According to transition-state theory on RPBE with PBEsol's prefactor, a single Ru adatom on one layer of pseudomorphic Ni on Cu(100) (remark: not checked against measurements; the adatom is metastable, as it's lower once it enters or rearranges the surface; the added element's arrangement is assumed) has a single-path hopping rate in the most favorable direction at 25 °C of 3.7e-06 s⁻¹, a single-path hopping rate in the most favorable direction at 100 °C of 0.015 s⁻¹, a single-path hopping rate in the most favorable direction at 250 °C of 200 s⁻¹ and a single-path hopping rate in the most favorable direction at 400 °C of 39000 s⁻¹.